Calculated properties

r2SCAN+rVV10 gives AlF3 (01−12) covered by Ir (111) (remark: this method failed a lab check: a work of adhesion's change between two substrates) an interface separation energy of 0.420 J/m^2, a metal–substrate work of adhesion Wa (not exceeding 2σ_metal) of 0.417 J/m^2 and an equilibrium contact angle of 149 degrees.

r2SCAN+rVV10 with HSE06 band edges gives the hexagonal MoS2 (0001)/Ba3P2O8 (0001) interface a barrier height for holes going from MoS2 to Ba3P2O8 of -0.00894 eV and a barrier height for electrons going from Ba3P2O8 to MoS2 of -5.62 eV.

r2SCAN+rVV10 with HSE06 band edges gives a bilayer with LaOBr on top of GaSe a barrier height for electrons going from GaSe to LaOBr of 0.971 eV.

In the lab, Cu on CdSe shows a Schottky barrier for electrons of 0.33 eV (300 K). r2SCAN+rVV10 with HSE06 band edges gives Fm-3m Cu(100) on P63mc CdSe(10-10), fit 4 (remark: this method failed a lab check: a barrier's change between two metals on one substrate) an n-type barrier height of 0.00923 eV and a p-type barrier height of 1.45 eV.